Task: estimate the DFT (r2SCAN) result for InGaTeS (Ima2) (remark: doubtful: the cell and its end members may not have kept one structure).
Answer: excess enthalpy over a mechanical mixture of I4/mcm InGaTe2 and I4/mcm InGaS2 24.21 meV per atom